Q: What does PW6B95-D3(BJ)//ωB97X-D3(BJ) give for the gas-phase oxidative addition Ni(PF3)3 + CH4 → NiH(CH3)(PF3)3 (remark: the same calculation in ωB97M-V missed its lab check on transition metals' reaction enthalpies; a species has a lower, rearranged form)?
A: The heat of reaction ΔH at 298 K is 90.9 kJ/mol.

Q: What does r²SCAN give for the Ar interstitial in wurtzite beryllia (remark: the guest may have taken a host atom's site)?
A: The Ar–Be nearest-neighbour bond length for charge +2 is 2.16 Å.

Q: What does transition-state theory on PBEsol give for an individual In adatom at the Pd(111) B-step with triangular microfacets (remark: the same calculation in r2SCAN+rVV10 missed its lab check on barriers; the program warned about an electronic state; only a scale, as the barrier is under 3 kT)?
A: The on-terrace surface-diffusion hopping rate per path at 250 °C is 1.6e+11 s⁻¹ and the on-terrace surface-diffusion hopping rate per path at 400 °C is 2.5e+11 s⁻¹.

Q: What does PBEsol on r²SCAN geometries give for V impurity in TaSi₂ (tantalum disilicide) in P6₂22 (chemical potentials bounded by the elemental phases or spontaneous vacancy formation, competing compounds not considered) (remark: the same calculation in r2SCAN missed its lab check; this route is in doubt)?
A: The equilibrium activation energy for diffusion by the Ta vacancy mechanism, relative to its most stable site (Ta-rich limit) is 8.80 eV and the activation energy for Ta-vacancy-mediated diffusion at equilibrium under Si-rich conditions, referenced to the most stable site is 7.06 eV.

Q: What does r²SCAN+rVV10 on rev-vdW-DF2 geometries give for an ordered monolayer of the phosphonic acid C18H39O3P (R-PO(OH)2 → RPO3H* + H*, R = octadecyl, H* on a surface anion) on (001) face of bare monoclinic ZrO₂ (2.48 molecules per square nanometre, with 2 in the computational cell) (remark: not checked against measurements; the surface may rebuild to a lower form; protons moved, so the layer isn't quite the equation's product; includes a rearrangement of the surface)?
A: The per-molecule reaction energy ΔEr (from the uncoated surface and gaseous reactant, ΔEr < 0 favorable) is -5.41 eV.

Task: estimate the r²SCAN+rVV10 result for an O atom (bonded to C, and to 2 La of the surface) of intact adsorbed HCOOH on pristine (0001) facet of hexagonal-phase La₂O₃ (surface coverage 0.83 nm⁻²) (remark: at best metastable, as a reacted form is lower; a bond of the surface opens).
Answer: d(O–C) 1.34 Å, shortest adsorbate–surface O–La distance 2.48 Å, d_max(O–La) to the surface 2.54 Å and Δz above the uppermost heavy atom of the adsorbate-free surface 0.9 Å

Q: What does B3LYP-D4/C-PCM give for the second transition state in the aqueous cleavage of the Ti-N bond of Ti(OOH)(OH)2-NHTi(OH)3 (a cluster model of titanium nitride in peroxide) by H3PO4 (3 further explicit waters, etchant at 1 mol/L, a path on which the metal first binds the new group; at this point: Ti-N breaks and H transfer)?
A: The Ti-N bond distance (bond to the leaving group) is 2.659 Å and the magnitude of the imaginary frequency ν‡ is 202 cm⁻¹.

Task: estimate the ωB97M-V/SMD//B3LYP-D4 with 12 explicit outer waters result for [Pb(C₆H₄O₂)(H₂O)₂] = [Pb(C₆H₄O₂)(OH)]⁻ + H₂O + H⁺ in water (ligand, in any protonation state: catecholate) (remark: this method missed its lab check; the method's mean absolute error on like measurements is 1.6 log units).
Answer: acid dissociation constant (pKa) at 25 °C 10.4 and standard Gibbs free energy of reaction at 25 °C 59.6 kJ/mol

Task: estimate the rev-vdW-DF2//r²SCAN+rVV10 result for Cl₂ on hydroxylated m-HfO₂(1̄11) (2.3 terminal OH, 2.3 bridging OH, 2.3 H₂O per nm²) (intact molecule, surface coverage 0.76 nm^-2) (remark: not checked against measurements).
Answer: adsorption energy E_ads (negative = exothermic) -0.69 eV

Task: estimate the RPBE on rescaled r²SCAN geometries result for a free-standing 0.65 nm diameter [10-10] nanowire of Pt2Al3 in P-3m1 (15 atoms per repeat, as Al9Pt6, 300 K, current along the wire) (remark: not checked against measurements; partly reconstructed from the ideal cut; very sensitive to the Fermi level).
Answer: conductance in the ballistic limit 3.56 G₀, ballistic conductance per unit cross-sectional area 0.820 ×10¹⁵ S/m², ballistic conductance per area normalized to the bulk value 1.72 and conductivity relative to bulk at the same constant relaxation time 0.904

Q: What does r²SCAN+rVV10//rev-vdW-DF2 give for the reaction Co(tmeda)Cl* → CoCl* + tmeda* on Co/Si-terminated CoSi2(110) (tmeda: tetramethylethylenediamine) (remark: the same calculation in rev-vdW-DF2 missed its lab check; DFT didn't follow the whole path)?
A: The forward activation barrier from the adsorbed reactant is 0.74 eV.

Q: What does rev-vdW-DF2 give for Ru(CO)5 adsorbed on Ru(0001) precovered with 7.5 CO per nm² (1.59 nm² cell) (remark: a ligand is bound by another atom than usual; an adsorbed state may be short-lived)?
A: The shortest Ru(adsorbate)–Ru(surface) bond length is 2.70 Å, the shortest interfacial C–Ru bond, adsorbate C to surface Ru is 1.96 Å, the shortest interfacial O–Ru bond, adsorbate O to surface Ru is 2.21 Å, the maximum Ru-O bond length within the adsorbate is 2.30 Å, the maximum C-O bond length within the adsorbate is 1.23 Å and the maximum Ru-C bond length within the adsorbate is 2.47 Å.